Crystal  Symmetry  System  Theory  Result
iron oxide FeO  P4₂/mmc, tetragonal  at the lattice parameters of CuO  r2SCAN+SOC  magnetization M 1.98 μ_B/atom
B2 LuZn  Pm3̄m, cubic  -  rev-vdW-DF2  elastic stiffness coefficient c44 54.47 GPa; Poisson's ratio (Hill) 0.268; longitudinal wave speed c_L in a polycrystal 3.547 km s⁻¹; polycrystalline transverse sound velocity 1.997 km s⁻¹; Debye temperature (elastic) 240.7 K
Mg3ZnSe4  P-43m  -  PET-OMAD-S (machine-learned potential)  bulk modulus B 49 GPa
Zn₄SeTe₃  Pmm2, orthorhombic  -  LDA+U  volume 25.3 A^3/atom